First-principles data

crystal & symmetry & case & functional & on-site force constant of P (softest direction) [eV/Å²] & on-site force constant of P (intermediate direction) [eV/Å²] & on-site force constant of P (stiffest direction) [eV/Å²] \\
\hline
β-silicon nitride & P6$_3$/m, No. 176 & $\mathrm{P_{Si}}$, q = -3, off-site relaxation to a geometry resembling P_i + neighboring vacancy & r2SCAN & 11.0 & 18.0 & 27.5 \\